Simulation summary

According to DFT-r2SCAN, the point defect Ir_Pt in Ni₆PtFe (space group P4/mmm, #123) (1 in 4) (remark: doubtful: it includes the strain energy of another functional's geometry) has a substitution energy of 0.41 eV.